Computed values

* pristine β-Si3N4(0001), B atom (bonded to 3 Cl, and to N of the surface) of intact adsorbed BCl3, coverage = 0.67/nm2: HSE06 ΔSCF on r2SCAN+rVV10 geometries (remark: its lab check passed, but had no case like this; the surface is metastable, as it has a lower form; at best metastable, as a reacted form is lower; less sure, as electrons probably drifted into a level that the hole pulls down) EB(B 1s) (adsorbate-free surface E_vac = 0, calibrated to one experimental line) 199.61 eV
* O(2×1)/Mo(110) with threefold-hollow adsorption at θ_O = 0.5, B atom (in BH3; bonded to 3 H, and to O and Mo of the surface) of reacted B2H6 (split into B2H5 (on Mo and O) and H (on Mo)), coverage = 0.89/nm2: RPBE ΔSCF on r2SCAN+rVV10 geometries (remark: its lab check passed, but had no case like this; other products may be lower) B 1s binding energy (referenced to the Fermi level, calibrated to one measured line) 190.20 eV
* Ru(0001)-(2×2) with 0.25 ML of O in hcp sites, B atom (bonded to 3 Cl, and to Ru of the surface) of intact adsorbed BCl3, coverage = 0.99/nm2: PBEsol ΔSCF on r2SCAN+rVV10 geometries (remark: its lab check passed, but had no case like this; at best metastable, as a reacted form is lower) B 1s binding energy (referenced to the Fermi level, calibrated to one measured line) 191.17 eV
* adsorbate-free Ir (111) facet, B atom (in C2H6B; bonded to 2 C, and to 3 Ir of the surface) of reacted BMe3 (split into C2H6B (on Ir) and CH3 (on Ir)), coverage = 0.98/nm2: r2SCAN ΔSCF on r2SCAN+rVV10 geometries (remark: its lab check passed, but had no case like this; other products may be lower) B 1s binding energy (referenced to the Fermi level, calibrated to one measured line) 188.38 eV
* (0001)-oriented crystalline SiO2 (α-quartz) with 9.7 geminal surface hydroxyls per nm², B atom (bonded to 3 Cl, and to O of the surface) of intact adsorbed BCl3, coverage = 0.70/nm2: PBEsol ΔSCF on r2SCAN+rVV10 geometries (remark: its lab check passed, but had no case like this) EB(B 1s) (adsorbate-free surface E_vac = 0, calibrated to one experimental line) 198.80 eV
* clean (-111)-oriented monoclinic ZrO2 surface, B atom (in B2H6; bonded to 4 H, and to Zr of the surface) of reacted B2H6 (rearranged), coverage = 0.75/nm2: HSE06 ΔSCF on r2SCAN+rVV10 geometries (remark: its lab check passed, but had no case like this; other products may be lower) EB(B 1s) (adsorbate-free surface E_vac = 0, calibrated to one experimental line) 193.29 eV
* adsorbate-free W (110) facet, B atom (bonded to 3 Cl, and to 3 W of the surface) of intact adsorbed BCl3, coverage = 0.88/nm2: PBEsol ΔSCF on r2SCAN+rVV10 geometries (remark: its lab check passed, but had no case like this; at best metastable, as a reacted form is lower) B 1s binding energy (referenced to the Fermi level, calibrated to one measured line) 192.00 eV
* clean NiSi(010) (Pnma setting, b the shortest axis), B atom (in BCl2; bonded to 2 Cl, and to 2 Si of the surface) of reacted BCl3 (split into BCl2 (on Ni and Si) and Cl (on Si)), coverage = 0.89/nm2: r2SCAN ΔSCF on r2SCAN+rVV10 geometries (remark: its lab check passed, but had no case like this; the thin slab distorts; the surface is metastable, as it has a lower form; other products may be lower) B 1s binding energy (referenced to the Fermi level, calibrated to one measured line) 189.44 eV
* am-Al2O3 with a surface OH concentration of 7.2 per nm², B atom (bonded to 3 C, and to O of the surface) of intact adsorbed BMe3, coverage = 0.90/nm2: HSE06 ΔSCF on r2SCAN+rVV10 geometries (remark: its lab check passed, but had no case like this; one small patch, and a learned potential made the glass; the surface is metastable, as it has a lower form) EB(B 1s) (adsorbate-free surface E_vac = 0, calibrated to one experimental line) 193.68 eV
* bare Si(100) in the p(2×2) buckled-dimer reconstruction, B atom (bonded to 3 H, and to 2 Si of the surface) of intact adsorbed BH3, coverage = 0.85/nm2: HSE06 ΔSCF on r2SCAN+rVV10 geometries (remark: its lab check passed, but had no case like this; partly dissociated, with a bond stretched by over 18%) EB(B 1s) (adsorbate-free surface E_vac = 0, calibrated to one experimental line) 193.37 eV